Formula & System & Theory & Remark & Bond angle Al-H-Al [degrees] \\
\hline
zinc-blende AlAs & H interstitial, charge -1, C2v symmetry, atom: the defect's H, with 2 Al as neighbours & r2SCAN & the cell may be too small & 120 \\